Computed values

crystal; space group; system; method; remark; result; measured
GaPtCoMn; F-43m, cubic; (110) slab, 6.3 Å thick film; PBEsol; -; "average distance from each atom to its closest neighbor 2.500 angstrom; distance between the top and bottom atomic planes of the slab 4.386 angstrom; minimum atomic pair distance r_min 2.393 angstrom"; -
NbTiZr2N4; P4mm, tetragonal; (110) slab, 8.9 Å thick film; HSE06; -; computed Eg 0.00 eV; -
Pt3SrBa3; R-3, rhombohedral; -; HSE06; -; density of states N(E) averaged over approximately EF ± 0.4 eV 0.422 states/eV per atom; -
Rb2ReBr6; Fm-3m; -; HSE06; not the ground state; computed Eg 2.47 eV; -
TiPt5; Cmmm; (100) surface, 3.9 Å film; AM05; doubtful: it includes the strain energy of another functional's geometry; surface energy γ 2.55 J m-2; -
Al4AgNiCo2; Cmmm, orthorhombic; -; PBEsol; -; density of states N(E) averaged over approximately EF ± 0.4 eV 0.479 states/eV per atom; -
LaAt3; -; sheet; SOGGA; -; electron affinity (EA) 3.64 eV; -
Ta4SrO11; P6322, hexagonal; scandium dopant on a tantalum site (Sc_Ta) (site 1 of 2), site fraction 1/8; r2SCAN; -; "cell length a 6.306 angstrom; lattice parameter c 12.46 angstrom; average bond length at the dopant site (6 nearest neighbors) 2.103 angstrom; per-atom volume change ΔV/V0 2.226 %"; -
PdAg4Sn; C2/m; -; MACE-MPA-0 (machine-learned potential); -; cell volume per atom 18.3 Å3/atom; -
Cr5CsSe8; C2/m, monoclinic; neutral chromium interstitial (Cr_i), 28-atom supercell, elemental reference states; SevenNet-0 (machine-learned potential); -; ΔEf 0.82 eV; -
ZrPdAs2; P4/nmm, tetragonal; (100) slab, 9.7 Å thick film; r2SCAN+D3(BJ); -; work function φ 4.53 eV; -
magnesium metasilicate post-perovskite; Cmcm, orthorhombic; -; mBEEF; -; "computed widest band gap in the vicinity of the Fermi level 6.011 eV; computed HOMO-LUMO energy gap ΔEHL 6.011 eV"; MgSiO3 (enstatite, Pbca): band gap = 8.8 eV (300 K, normal-incidence specular reflectance)
CdV2Cl6; C2/m, monoclinic; nanosheet, 1 monolayer; rVV10; "not the ground state; doubtful"; hole conductivity effective mass (directional harmonic mean) 3.943 m_e; -
Co5Zr; F-43m, cubic; gold dopant on a cobalt site (Au_Co) (16-fold site), site fraction 1/20; PBEsol; -; "density of states N(E) averaged over approximately EF ± 0.4 eV 1.359 states/eV per atom; near-EF spin polarization -66.34 %; net magnetic moment of the simulation cell (spin only) 23.88 μB; maximum local spin moment 1.660 μB"; -
Hf4Se; I-42d, tetragonal; (100) slab, 8.2 Å thick film; r2SCAN; -; work function φ 3.20 eV; -
MnP-type PdSi; Pnma; Mg substituting for Pd, 1 in 16; r2SCAN; -; "cell length a 5.597 angstrom; unit cell dimension b 3.417 angstrom; lattice parameter c 6.227 angstrom; average bond length at the dopant site (10 nearest neighbors) 2.715 angstrom; per-atom volume change ΔV/V0 0.841 %"; -